Computed values

r²SCAN predicts that an O atom (bonded to 2 In and 2 Zn; 3.06 Å from the defect) at interstitial H (charge -1; as a hydroxyl; nearest metals In at 2.5 Å, In at 2.7 Å, Zn at 2.7 Å, In at 2.7 Å and In at 2.9 Å) in amorphous InGaZnO4 of low density (5.53 g/cm³) (remark: not checked against measurements; a learned potential made the glass; metals trap two of the electrons, and in HSE06 such forms are almost never as stable as charge +1; includes a lasting rearrangement of the glass; without the cell's charged background, about 0.2 eV higher per unit of positive charge; with the core hole its sign may differ) has an initial-state O 1s binding-energy shift (relative to its element's mean in the defect-free film) of -0.07 eV and an initial-state O 1s binding-energy shift (relative to the same atom without the defect) of -0.36 eV.